Simulation summary

* 4H-SiC (space group P63mc), Sc on C's site, on the 2b site with 4 Si neighbours at a mean 1.88 Å: r2SCAN net atomic charge of Sc from Bader analysis, defect charge state +3 1.34 e, net atomic charge of Sc from Bader analysis, defect charge state +2 1.27 e, net atomic charge of Sc from Bader analysis, defect charge state +1 1.23 e
* zinc-blende GeSi (space group No. 216), Sc_Ge: r2SCAN (remark: this charge state isn't settled) net atomic charge of Sc from Bader analysis, defect charge state +1 1.48 e
* ZrO2 (space group P42/nmc), Sc on Zr's site: r2SCAN net atomic charge of Sc from Bader analysis, defect charge state +1 2.13 e, net atomic charge of Sc from Bader analysis, defect charge state -1 2.13 e
* cubic diamond (C), Sc_C: r2SCAN net atomic charge of Sc from Bader analysis, defect charge state +2 1.53 e, net atomic charge of Sc from Bader analysis, defect charge state +1 1.48 e, net atomic charge of Sc from Bader analysis, defect charge state 0 1.46 e, net atomic charge of Sc from Bader analysis, defect charge state -1 1.44 e